{"compound": "hexagonal La2O3", "space_group": "P-3m1", "system": "substitutional nickel on the lanthanum site, charge +1, spin 2, about Cs symmetry, nucleus: La with 7 O at 2.37 to 2.76 Å, 3.93 Å from the atom with the most spin, mean of 2 alike", "method": "r²SCAN on HSE06 geometries", "remark": "hardly checked against measurements for such a metal; a lower, rearranged state exists; the isotropic part lacks core polarization", "¹³⁹La isotropic hyperfine coupling constant [MHz]": 5.09, "lanthanum-139 axial hyperfine parameter b (with A∥ = a + 2b) [MHz]": 1.28}